Computed values

[Al(C3H2O4)3]³⁻ in aqueous solution, octahedral, singlet, ligand bound by 6 carboxyl O; ligand, in any protonation state: malonate / ωB97M-V/SMD//B3LYP-D4 with no outer waters / WBI(Al–O_carboxyl) 0.40